LAU-type AlPO4 (380 K, 3 bar), 5% Cl2 in N2, emptied to 0.02 bar; VASP (PBE-TS); deliverable capacity: 0.460 mmol/g